DFT results

With ωB97M-V//ωB97X-D3(BJ), we obtain for electron-impact cracking of ReF₅ gas to ReF₄⁺ + F + 2e⁻ (remark: not checked against measurements) a thermochemical threshold Eth(0 K) of 13.86 eV. Calculations on the gas-phase dipolar dissociation e⁻ + P(SiH₃)₃ → P(SiH₃)₂⁻ + SiH₃⁺ + e⁻ with CCSD(T)//ωB97X-D3(BJ) (remark: not checked against measurements) yield a thermochemical threshold Eth(0 K) of 8.86 eV.